At the r²SCAN level, RhHg4 in Im-3m shows a calculated density of 12.26 g/cm3, a ΔE vs. competing phases of -43 meV per atom, an E$_{coh}$ of 1.53 eV atom⁻¹ and a density of states at the Fermi energy of 0.44 per eV per atom. According to r²SCAN, TiMo in Cmmm has a calculated density of 7.55 g/cm3, a ΔE vs. competing phases of 55 meV per atom, an E$_{coh}$ of 5.22 eV atom⁻¹ and a density of states at the Fermi energy of 1.09 per eV per atom.